Computed values

| Formula | Symmetry | Theory | Remark | Highest infrared-active longitudinal optical mode frequency [1/cm] | measured |
|---|---|---|---|---|---|
| CdO | #194 | DFT-r2SCAN | - | 463 | CdO (Fm-3m): zone-centre LO phonon = 65.5 meV |
| CoBaTeO5 | #15 | r2SCAN+U and HSE06 | has imaginary modes | 772 | - |
| orthorhombic BiSbSe3 | #62 | r2SCAN and r2SCAN+rVV10 | - | 222 | - |
| CoNaRb2F6 | #71 | r2SCAN+U and HSE06 | - | 549 | - |
| Ga3LaCaS7 | #4 | DFT-r2SCAN | - | 432 | - |
| Mg3Si4O12 | #9 | r2SCAN and r2SCAN+rVV10 | - | 1166 | - |
| ScBi2YO6 | #146 | DFT-r2SCAN | - | 636 | - |
| MnZnF5 | #15 | r2SCAN+U and HSE06 | - | 732 | - |
| Bi2SrO6 | #162 | DFT-r2SCAN | - | 583 | - |
| pyrochlore Mn2Y2O7 | - | PBEsol+U | - | 665 | - |
| UMnBa3S6 | #167 | r2SCAN+rVV10 and PBEsol+U | - | 302 | - |
| FeCu2F9 | #164 | r2SCAN+U and HSE06 | - | 686 | - |
| BaMg2(BO3)2 | P-1 | DFT-r2SCAN | - | 1424 | - |
| KO3 | #140 | r2SCAN and HSE06 | - | 1079 | - |
| CaAl2S4 | Fddd | DFT-r2SCAN | - | 530 | - |
| CuAgF3 | #15 | r2SCAN and HSE06 | - | 562 | - |
| ZnK2Ge2O6 | #20 | DFT-r2SCAN | - | 870 | - |
| BiYBa2O6 | #148 | DFT-r2SCAN | - | 652 | - |
| LiSm2IrO6 | P21/c | r2SCAN and HSE06 | - | 711 | - |
| La2Mn2O7 | Fd-3m | r2SCAN+U and HSE06 | - | 620 | - |
| InTeO3Br | #14 | r2SCAN and r2SCAN+rVV10 | - | 796 | - |
| tetragonal Al2S3 | - | DFT-r2SCAN | - | 508 | - |
| UK2O4 | #139 | DFT-r2SCAN | - | 782 | - |
| ZnSe2O5 | #60 | DFT-r2SCAN | - | 895 | - |
| K2MgC2O6 | #166 | DFT-r2SCAN | - | 1569 | - |
| 3R beta-CuSCN | #160 | DFT-r2SCAN | - | 2207 | - |
| SnCoF6 | #148 | PBEsol+U | - | 612 | - |
| In2Te2Se | #9 | r2SCAN and r2SCAN+rVV10 | - | 236 | - |
| BiInTe3 | P21/m | r2SCAN and r2SCAN+rVV10 | - | 203 | - |
| K3HoP2O8 | #11 | DFT-r2SCAN | - | 1133 | - |
| BaCaAuSb | F-43m | r2SCAN and r2SCAN+rVV10 | - | 157 | - |
| HfCa6O8 | #225 | DFT-r2SCAN | - | 588 | - |